Si0.5Ge0.375Sn0.125/Si0.5Ge0.5 heterostructure, (001) orientation, at the in-plane lattice constant of Si0.5Ge0.5 by HSE06 with spin–orbit coupling => ΔEc (Si0.5Ge0.5 relative to Si0.5Ge0.375Sn0.125) 0.020 eV, ΔEv (Si0.5Ge0.375Sn0.125 relative to Si0.5Ge0.5) 0.258 eV, computed bandgap of Si0.5Ge0.375Sn0.125 0.690 eV, computed bandgap of Si0.5Ge0.5 0.968 eV
Al0.125Ga0.875As0.25P0.75/gallium phosphide heterostructure, (001) orientation, at the in-plane lattice constant of GaP by HSE06 with spin–orbit coupling => ΔEc (GaP relative to Al0.125Ga0.875As0.25P0.75) 0.071 eV, ΔEv (Al0.125Ga0.875As0.25P0.75 relative to GaP) 0.143 eV, computed bandgap of Al0.125Ga0.875As0.25P0.75 2.004 eV, computed bandgap of GaP 2.218 eV
In0.3125Ga0.6875As0.4375Sb0.5625/GaAs0.1875Sb0.8125 heterostructure, (001) orientation, at the in-plane lattice constant of InAs by HSE06 with spin–orbit coupling => ΔEc (GaAs0.1875Sb0.8125 relative to In0.3125Ga0.6875As0.4375Sb0.5625) 0.223 eV, ΔEv (In0.3125Ga0.6875As0.4375Sb0.5625 relative to GaAs0.1875Sb0.8125) -0.103 eV, computed bandgap of In0.3125Ga0.6875As0.4375Sb0.5625 0.302 eV, computed bandgap of GaAs0.1875Sb0.8125 0.422 eV
In0.125Al0.875N/Al0.875Ga0.125N heterostructure, (10−10) orientation, at the in-plane lattice constant of In0.125Al0.875N by HSE06 with spin–orbit coupling => ΔEc (Al0.875Ga0.125N relative to In0.125Al0.875N) 0.502 eV, computed bandgap of In0.125Al0.875N 4.410 eV, computed bandgap of Al0.875Ga0.125N 5.100 eV
GaAs0.875P0.125/Al0.9375Ga0.0625As on Al0.5625Ga0.4375As(110) by HSE06 with spin–orbit coupling => ΔEc (Al0.9375Ga0.0625As relative to GaAs0.875P0.125) 0.107 eV, ΔEv (GaAs0.875P0.125 relative to Al0.9375Ga0.0625As) 0.513 eV, computed bandgap of GaAs0.875P0.125 1.359 eV, computed bandgap of Al0.9375Ga0.0625As 1.979 eV
Al0.3125Ga0.6875As/In0.0625Al0.5625Ga0.375As0.75P0.25 on GaAs(001) by HSE06 with spin–orbit coupling => ΔEc (In0.0625Al0.5625Ga0.375As0.75P0.25 relative to Al0.3125Ga0.6875As) -0.023 eV, ΔEv (Al0.3125Ga0.6875As relative to In0.0625Al0.5625Ga0.375As0.75P0.25) 0.231 eV, computed bandgap of Al0.3125Ga0.6875As 1.718 eV, computed bandgap of In0.0625Al0.5625Ga0.375As0.75P0.25 1.926 eV
AgNb0.5Sb0.5O3/SrSnO3 on KTaO3(001) by a dielectric-dependent hybrid with spin–orbit coupling (remark: this method failed a lab check: barrier for electrons) => ΔEc (SrSnO3 relative to AgNb0.5Sb0.5O3) 0.357 eV
Zn0.5Cd0.5Se/Hg0.1875Zn0.5625Mg0.25Se on InP(001) by HSE06 with spin–orbit coupling => ΔEc (Hg0.1875Zn0.5625Mg0.25Se relative to Zn0.5Cd0.5Se) 0.044 eV, ΔEv (Zn0.5Cd0.5Se relative to Hg0.1875Zn0.5625Mg0.25Se) 0.012 eV, computed bandgap of Zn0.5Cd0.5Se 1.751 eV, computed bandgap of Hg0.1875Zn0.5625Mg0.25Se 1.807 eV